First-principles data

At the DFT (LDA) level, La-doped antipolar orthorhombic Pbca HfO₂ with 6.25% La on the cation sites and 1.56% charge-compensating O vacancies on the O sites (film constrained in plane to the (111) net of the polar phase, biaxially strained by -1%, own lowest-energy orientation, alloy modeled by one Hf₃₀La₂O₆₃ SQS) (remark: not checked against measurements) shows a shortest axis of the pseudocubic unit cell of 4.959 Å, a pseudocubic lattice parameter bpc, with apc ≤ bpc ≤ cpc of 5.021 Å and a longest pseudocubic lattice parameter of 5.187 Å. According to r²SCAN+rVV10, rutile TiO₂ with 2 Nd_Ti and 1 V_O per 12-f.u. cell (lowest-energy configuration found, relaxed to zero stress, space group P1, parent rutile axes with a ≤ b) (remark: this method missed its lab check; the rutile cell is partly reconstructed; the rutile cell can't hold a distortion that may lower it; the cell is polar, so this may be a frozen ferroelectric's response; undoped rutile TiO2 comes out much too soft) has a ratio of the soft-mode dielectric strength to the ionic permittivity along c of 0.09. At the ωB97X-D3(BJ) level, the association complex formed by RhHCl₂ and BH₃ in the gas phase before they exchange ligands to yield RhH₂Cl and BH₂Cl (in the S = 1 spin state) shows a Rh–Cl distance (bond broken in the reaction) of 2.21 Å, a Mayer bond order (MBO) of the Rh–Cl bond cleaved during the reaction of 1.00, a B–H distance (bond broken in the reaction) of 1.35 Å, a Mayer bond order (MBO) of the B–H bond cleaved during the reaction of 0.58, a distance between the Rh and H atoms that become bonded in the reaction of 1.76 Å and a Mayer bond order of the new Rh–H bond made by the reaction of 0.35. According to B3LYP-D4/C-PCM with no outer waters, aqueous [Hf(C6H4O2)2(OH)(H2O)2]⁻ (pentagonal bipyramidal, singlet, ligand bound by 4 phenolic O; ligand, in any protonation state: catecholate) has a shortest bond length from Hf to the ligand's phenolic O of 2.138 Å, a longest bond length from Hf to the ligand's phenolic O of 2.164 Å, a Hf–OH bond length of 2.027 Å, a shortest Hf–O(aqua) bond length of 2.330 Å and a maximum Hf–O(water) bond length of 2.335 Å. At the r²SCAN + T-matrix level, N_Ge in zincblende GeSi (off-center nitrogen in the -1 charge state, ordered host model) (remark: not checked against measurements; the real, disordered material conducts heat much less well; its structure depends on the supercell's size) shows a frequency of the lowest phonon-scattering resonance, sharp or broad, determined from scattering phase shifts of 2.0 THz. At the hybrid DFT (HSE06) level, Mg on Ga's site next to interstitial Ga in beta-Ga2O3 (space group C2/m) (charge +1, spin 1/2, on the Ga site with 6 O at a mean 2.00 Å, about C1 symmetry, nucleus: O with 3 Ga at 1.82 to 1.84 Å, 1.82 Å from the atom with the most spin) (remark: this charge is never the stable one) shows a ¹⁷O isotropic hyperfine coupling constant of -88.3 MHz, an anisotropic ¹⁷O hyperfine coupling constant b (A∥ = a + 2b) of -7.96 MHz, a ¹⁷O quadrupolar coupling constant CQ of 6.20 MHz, a ηQ of 0.01, a Voronoi spin population of the atom of 0.057 electrons and a Ns↑ − Ns↓ in the atom's PAW sphere of 0.010 electrons. According to DFT-PBEsol, an isolated Mn adatom on Rh(111) under 1.5% biaxial compressive strain has a shortest distance to an Rh atom at the transition state of the lowest-barrier hop of 2.38 Å, a perpendicular height at the transition state for the most favourable hop, referenced to the clean surface's highest atom of 1.94 Å, a net Bader charge at the saddle point of the lowest-energy hopping path of 0.64 e and an unsigned Hirshfeld spin moment of the adatom in the transition state for the easiest hop of 4.23 μB. At the harmonic transition-state theory on optB88-vdW//rev-vdW-DF2 level, fluorine loss from adsorbed SiFN(CH₃)₂ (SiFN(CH₃)₂* → SiN(CH₃)₂* + F*) on the Mo/Si-terminated (110) slab of tetragonal MoSi₂ (remark: the same calculation in rev-vdW-DF2 missed its lab check on barriers) shows a log10 of the rate constant of the forward reaction in s⁻¹ at 200 °C of 4.5, a log10 of the rate constant of the forward reaction in s⁻¹ at 300 °C of 5.9, a log10 of the rate constant of the forward reaction in s⁻¹ at 400 °C of 6.9 and a common logarithm of the rate constant of the back reaction in s⁻¹ per site, at 300 °C and unit coverages of 10.1. At the r²SCAN+rVV10 level, the H interstitial near the amorphous SiO₂/monolayer MoS₂ interface (at a depth of 0.4 Å inside the single-layer MoS₂ measured from interface 1, with 1 O bond(s) in the +1 charge state and 1 S bond(s) in the -1 charge state) (remark: one site in one model; its depth differs with its charge; the same calculation in HSE06 missed its lab check) shows an effective Hubbard correlation energy U of the defect at charge 0 of 0.27 eV. At the PBEsol + non-self-consistent spin-orbit coupling on rescaled r²SCAN geometries level, an unsupported nanowire of diameter 1.05 nm with its axis along [110], made of platinum dialuminide (space group Fm3̄m, cubic) (21 atoms per unit cell, composition Al₁₄Pt₇) (remark: partly reconstructed from the ideal cut) shows a Fermi-level DOS per atom of 0.486 states/(eV atom). According to rev-vdW-DF2//r²SCAN+rVV10, the reaction O-SiH3* + OH → O-SiH2* + H2O (hydrogen abstraction by a radical; following O-H* + SiH3(NiPr2) → O-SiH3* + HNiPr2; the grafted Si is bonded to one O of the surface) on α-cristobalite SiO₂(101) with a single-silanol density of 4.9 nm⁻² (simulation box cross-sectional area: 1.63 nm2) (remark: not checked against measurements) has an energy of the separated products relative to the separated reactants of -1.38 eV, a reaction energy from isolated reactants to adsorbed products (before desorption) of -1.97 eV and a desorption energy of the gas-phase product of 0.59 eV. According to r²SCAN+rVV10//rev-vdW-DF2, the reaction Al(EtCp)Cl* → Al(EtCp)* + Cl* on Al-terminated Ni2Al3(10-11) (remark: the same calculation in rev-vdW-DF2 missed its lab check) has a forward activation barrier from the adsorbed reactant of 0.20 eV. According to RPBE//rev-vdW-DF2, the reaction H2* → 2 H* on Mo(110) precovered with 6.2 I per nm² (1.12 nm² cell) (remark: the reactant is unbound in this method, so this means little) has a forward activation barrier from the adsorbed reactant of 0.08 eV. According to RPBE//rev-vdW-DF2, *CH₃C(CH)(O)O + *O → *CH₃C(C)(O)O + *OH on Ir(100) has an activation energy Ea (reference: reactants adsorbed separately) of 0.81 eV. At the HSE06 on r²SCAN geometries level, an In atom (bonded to 6 O at 2.07 to 2.40 Å) in In-Zn-O in the amorphous phase (In:Zn at. ratio 5:1) (pristine structure from quench run 5) (remark: such values missed their lab check, which had only other elements; a learned potential made the glass) shows a ¹¹⁵In quadrupolar coupling constant C_Q of -332 MHz. According to HSE06 on r²SCAN geometries, an O atom (bonded to 4 Zn at 1.93 to 2.06 Å) in amorphous 1:1:2 indium-gallium-zinc oxide (pristine structure from quench run 8) (remark: such values missed their lab check; a learned potential made the glass) has a ¹⁷O quadrupolar coupling constant C_Q of -2.70 MHz.